## orthorhombic Hf2GeSiO8 in Cmm2
GGA-PBEsol results
bulk modulus B: 229 GPa

## orthorhombic WTaNbMo3 in Cmm2
GGA-PBEsol results
calculated energy band gap: 0.00 eV

## rhombohedral MgSiAs2 in R-3m
GGA-PBE results
E_form: -0.10 eV atom⁻¹

## tetragonal RuMoS5 in I4mm
LDA results
density of states N(E) averaged over approximately E_F ± 0.2 eV: 1.013 states/eV per atom

## cubic PbSrTi2O6 in Fm-3m
GGA-PBEsol results
cell volume per atom: 12.1 Å³ per atom

## Ni5Pd3 in I4/mmm, +0.5% biaxial strain in the (001) plane
GGA-PBE results
density of states N(E) averaged over approximately E_F ± 0.2 eV: 1.666 states/eV per atom
spin polarization around the Fermi energy: -80.66 %
highest spin magnetic moment among all atomic sites: 0.854 μB
elastic strain energy: 0.340 meV atom⁻¹
mean in-plane stress σ_∥ (positive = tensile): 1.083 GPa

## BiSbSe3 in C2/m
r²SCAN+D3(BJ) results
E_form: -0.31 eV atom⁻¹

## orthorhombic BaVF5 in Pmma
PBE+U results
highest spin magnetic moment among all atomic sites: 1.900 μB

## triclinic MgCd2HgS4 in P1, P1-ordered, unlike-pair fraction 67%
MACE-MPA-0 (machine-learned potential) results
bulk modulus B: 50 GPa

## rhombohedral ordered In0.75Al0.25Sb in R3m, (0001) plane strained biaxially by +3%
GGA-PBEsol results
unit-cell parameter a: 4.688 Å
c: 87.50 Å
crystal density: 5.137 g/cm^3
mean nearest-neighbour distance: 2.785 Å
minimum distance from Sb to its nearest neighbors: 2.672 Å
d_max from Sb to its first coordination shell: 2.852 Å

## monoclinic ordered Ge2.5Si0.5N4 in Pm
LDA results
calculated energy band gap: 2.56 eV

## trigonal In3PAsSb in P3m1
GGA-PBE results
crystal density: 5.152 g/cm^3
mean nearest-neighbour distance: 2.665 Å
unit-cell parameter a: 4.426 Å
c: 10.87 Å
avg. NN distance at the In site (4 neighbors): 2.715 Å